First-principles data

antiperovskite Sc3InN, Pd_In defect, 14.3% Pd | PBEsol | density of states within about 0.4 eV of the Fermi level 0.479 states/eV per atom
Mg6YTi [P4/mmm], Sc_Y defect, 1 in 4 | WC | density of states within about 0.4 eV of the Fermi level 0.825 states/eV per atom | spin polarisation near the Fermi level 2.25 % | net spin moment of the cell 7.55 μB | largest spin moment on one atom 1.223 μB